## orthorhombic neodymium copper rhenium oxide Nd4Cu3ReO12 [#59]
r2SCAN meta-GGA results
volumetric mass density: 6.59 g cm⁻³
energy relative to competing phases: 59 meV atom⁻¹
N(EF): 0.13 per eV per atom